First-principles data

Compound  Case  Method  Remark  Surface segregation energy from a substitutional site in bulk Cu, solute at its most stable site on either fracture surface (negative if bound) [eV]
Co impurity in the Σ27 (115)/[1-10] symmetrical tilt grain boundary of fcc Cu  one segregated atom for every 1.00 nm² of boundary  r²SCAN  not checked against measurements  0.00